Calculated properties

At the HSE06 level, tetragonal Ni2STe (P-4m2, tetragonal) (on the lattice of Cu2STe) shows an average DOS within approximately ±0.2 eV of the Fermi level of 0.936 states/eV per atom and a Fermi velocity averaged over the Fermi surface of 4.239 10⁵ m/s.

According to r2SCAN, rhombohedral GeSiC2 (R3m, rhombohedral) (+1% uniaxial strain along [0001]) has a strain energy of 1.634 meV/atom and a uniaxial normal stress (compression negative) of 4.573 GPa.